compound  space group  case  functional  cell volume per atom [Å³ per atom]
W₃Ag  #10  at 5 GPa  MACE-MPA-0 (machine-learned potential)  15.8